Calculations on C18H18N8Pd (P-1, No. 2) with r²SCAN+rVV10 yield a calculated least direct gap of 2.45 eV.

With r²SCAN, we obtain for ScZr2Cu4Si4 (Immm) a field gradient Vzz (Sc) of -0.50 ×10²¹ V/m², a field gradient's asymmetry (Sc) of 0.87, a quadrupole coupling size (Sc) of 2.64 MHz, a highest NQR line (Sc) of 0.520 MHz, a field gradient Vzz (Zr) of 3.48 ×10²¹ V/m² and a field gradient's asymmetry (Zr) of 0.45.

With r²SCAN shifted to the HSE06 gap, we obtain for TiP2O7 (P21/c) an onset of direct absorption at 1 per μm of 4.67 eV, a calculated onset above band gap of 0.24 eV, an onset of direct absorption at 10 per μm of 4.89 eV, a direct absorption at 589 nm of 0.00 per μm and an efficiency of an ideal solar cell 0.5 μm thick by direct absorption of 0.0 %.

Calculations on zinc molybdenum oxide (ZnMoO4) (C2/m, No. 12) with r²SCAN shifted to the HSE06 gap yield a refractive index at 589 nm (along b) of 2.08, a refractive index at 589 nm (at 14° from a) of 2.09 and a refractive index at 589 nm (at 31° from c) of 2.10.

Calculations on Ba2Zn4GeSi3 (P-4m2, No. 115) with r²SCAN yield a field gradient Vzz (Ba) of 3.99 ×10²¹ V/m², a field gradient's asymmetry (Ba) of 0.10, a quadrupole coupling size (Ba) of 22.8 MHz, a highest NQR line (Ba) of 11.4 MHz, a field gradient Vzz (Ge) of -16.0 ×10²¹ V/m² and a field gradient's asymmetry (Ge) of 0.00.

Calculations on the Sc-Ru-Rh-In compound ScRuRhIn (F-43m, No. 216) with r²SCAN yield an interband ε2 (3 eV) of 16 and an interband ε2 (5 eV) of 8.1.

With r²SCAN+U, we obtain for Ba2MgMo4O10(SeO3)4 (P1, No. 1) an other spins edge below the valence band top of 1.47 eV and an other spins edge above the conduction band bottom of 0.04 eV.

With r²SCAN, we obtain for the Ag-Zn-Ga compound Ag2ZnGa (P4/mmm, No. 123) a reflectance (450 nm) of 75 %, a reflectance (550 nm) of 74 %, a reflectance (633 nm) of 76 % and a reflectance (650 nm) of 76 %.

Calculations on silver niobium telluride (AgNbTe2) (Cm, No. 8) with r²SCAN+rVV10 yield a states at the Fermi level per eV per atom of its element (Ag 4d) of 0.011, a states at the Fermi level per eV per atom of its element (Nb 4d) of 0.53, a states at the Fermi level per eV per atom of its element (Te 5s) of 0.006 and a states at the Fermi level per eV per atom of its element (Te 5p) of 0.15.

Calculations on La2PdO4 (Cmce) with r²SCAN shifted to the HSE06 gap yield a refractive index at long wavelengths of 2.52, an electronic permittivity of 6.34, a refractive index at 589 nm of 4.37, a birefringence at long wavelengths of 0.588, a birefringence at 589 nm of 3.019 and an onset of direct absorption at 1 per μm of 2.02 eV.

With r²SCAN, we obtain for sodium lithium iridium chloride (Na2LiIrCl6) (R3, No. 146) an electron mass (in the ab plane) of 9.2 m_e and an electron mass (along c) of 6.9 m_e.

With r²SCAN, we obtain for the La-Pt-In compound La3Pt2In3 (P-62m, No. 189) a plasma frequency of 3.25 eV, a rms Fermi velocity of 3.99 ×10⁵ m/s, a resistivity times mean free path of 20.2 ×10⁻¹⁶ Ω m², a lowest plasma frequency of 2.63 eV, a highest plasma frequency of 4.23 eV and a resistivity times mean free path along best axis of 11.9 ×10⁻¹⁶ Ω m².

Calculations on La3PdGa5O14 (P321) with r²SCAN yield an electrons per atom (filled shells, La 5d) of 1.0, a band centre from the valence band top (filled shells, La 5d) of -2.69 eV, an electrons per atom (filled shells, La 4f) of 0.2, a band centre from the valence band top (filled shells, La 4f) of -1.89 eV, an electrons per atom (filled shells, Pd 4d) of 7.9 and a band centre from the valence band top (filled shells, Pd 4d) of -3.31 eV.

Calculations on La2Zn4Al3Si (P-4m2) with r²SCAN yield a states at the Fermi level per eV per atom of its element (La 5d) of 0.48, a states at the Fermi level per eV per atom of its element (La 4f) of 0.10, a states at the Fermi level per eV per atom of its element (Zn 3d) of 0.011, a states at the Fermi level per eV per atom of its element (Al 3p) of 0.28 and a states at the Fermi level per eV per atom of its element (Si 3p) of 0.21.

Calculations on the Mg-Cu-Zn compound MgCu3Zn3 (P63/m, No. 176) with r²SCAN yield a resistivity times mean free path along worst axis of 11.4 ×10⁻¹⁶ Ω m².

With r²SCAN, we obtain for Co2TiGe (Fm-3m) a states at the Fermi level of 0.20 per eV per atom.

Calculations on copper platinum selenide (CuPt4Se8) (F-43m, No. 216) with r²SCAN yield a states at the Fermi level of 0.39 per eV per atom.

With r²SCAN, we obtain for strontium iridium aluminum silicide (Sr2Ir4AlSi3) (P-4m2, No. 115) an elastic constant (C11) of 233 GPa, an elastic constant (C12) of 109 GPa, an elastic constant (C13) of 110 GPa, an elastic constant (C33) of 193 GPa, an elastic constant (C44) of 67.8 GPa and an elastic constant (C66) of 81.6 GPa.

With r²SCAN+rVV10, we obtain for potassium lithium scandium chloride (K2LiScCl6) (P21/c, No. 14) an electron density of states mass of 9.3 m_e, an effective density of conduction states at 300 K of 7.1e+20 per cm³, a distance to the next conduction band of 0.00 eV, a hole mass of 3.1 m_e, a hole density of states mass of 8.1 m_e and an effective density of valence states at 300 K of 5.8e+20 per cm³.

Calculations on K4PaPu3S8 (R-3m) with r²SCAN+rVV10 yield a states at the Fermi level per eV per atom of its element (Pa 6d) of 0.20, a states at the Fermi level per eV per atom of its element (Pa 5f) of 1.05, a states at the Fermi level per eV per atom of its element (Pu 6d) of 0.26, a states at the Fermi level per eV per atom of its element (Pu 5f) of 2.63 and a states at the Fermi level per eV per atom of its element (S 3p) of 0.021.

Calculations on C14H19BrO4 (P21, No. 4) with r²SCAN+rVV10 shifted to the HSE06 gap yield an onset of direct absorption at 1 per μm of 5.89 eV, a calculated onset above band gap of 0.69 eV, an onset of direct absorption at 10 per μm of 7.89 eV, a direct absorption at 589 nm of 0.00 per μm and an efficiency of an ideal solar cell 0.5 μm thick by direct absorption of 0.0 %.

With HSE, we obtain for cesium thallium gallium fluoride (CsTl2GaF6) (R-3m, No. 166) a calculated band gap of 5.76 eV.

Calculations on Mn2FePt8 (C2/m) with r²SCAN yield a states at Fermi level with spin-orbit coupling of 0.76 per eV per atom and a cohesive energy with spin-orbit coupling of 5.12 eV/atom.

With r²SCAN, we obtain for the Ni-Cu-Ga compound NiCuGa4 (I4/mcm, No. 140) a field gradient Vzz (Ni) of -1.36 ×10²¹ V/m², a field gradient's asymmetry (Ni) of 0.00, a quadrupole coupling size (Ni) of 5.32 MHz, a highest NQR line (Ni) of 2.66 MHz, a field gradient Vzz (Cu) of -4.58 ×10²¹ V/m² and a field gradient's asymmetry (Cu) of 0.00.